formula & symmetry & method & result \\
\hline
A15 V$_{3}$Sb & Pm-3n & DFT-PBEsol & density 7.89 g/cm³; energy above competing phases -151 meV/atom; states at Fermi level 0.47 per eV per atom \\
hexagonal K-Mg-Sn compound K$_{2}$MgSn & P6$_{3}$/mmc & DFT-r2SCAN & density 2.52 g/cm³; energy above competing phases 13 meV/atom; cohesive energy 1.90 eV/atom \\